DFT results

With GGA-PBE, we obtain for La2Tb3Mg3 (Pn-3m) (remark: 4f moments left out) a total magnetic moment per atom of 0.00 μB per atom. With r2SCAN+rVV10, we obtain for ZrInTe2 (R-3m) a total magnetic moment per atom of 0.00 μB per atom. With GGA-PBE, we obtain for Cr3K4F12 (P4/mmm) a total magnetic moment per atom of 0.53 μB per atom. Calculations on TaBS (P-3m1) with HSE06+D3 yield a total magnetic moment per atom of 0.00 μB per atom. With GGA-PBE, we obtain for CuPtNdGe2 (P4/nmm) (remark: 4f moments left out) a total magnetic moment per atom of 0.00 μB per atom. Calculations on ZnNd2BaS5 (I4/mcm) with GGA-PBE (remark: 4f moments left out) yield a total magnetic moment per atom of 0.00 μB per atom. With r2SCAN+U, we obtain for LiTi2F6 (F222) a total magnetic moment per atom of 0.00 μB per atom. With r²SCAN, we obtain for LiRu2O4 (Fd-3m) a total magnetic moment per atom of 0.43 μB per atom. With r2SCAN+rVV10, we obtain for Sn2La4ICl3 (P3m1) a total magnetic moment per atom of 0.00 μB per atom. With r2SCAN+U, we obtain for Ti2FeO6 (P42/mnm) a total magnetic moment per atom of 0.00 μB per atom. Calculations on orthorhombic Re2U with GGA-PBE yield a total magnetic moment per atom of 0.11 μB per atom. Calculations on LaAsTe (Pnma) with r2SCAN+rVV10 yield a total magnetic moment per atom of 0.00 μB per atom. Calculations on RhNiLiAs (P4/nmm) with r²SCAN yield a total magnetic moment per atom of 0.00 μB per atom. With r²SCAN, we obtain for Pb2AuReO6 (P-1) a total magnetic moment per atom of 0.00 μB per atom. With r2SCAN+U, we obtain for U5Ce2O13 (C2) (remark: the magnetic order is undecided) a total magnetic moment per atom of 0.60 μB per atom. Calculations on CoCl2 (Fd-3m) with r2SCAN+rVV10 yield a total magnetic moment per atom of 0.00 μB per atom.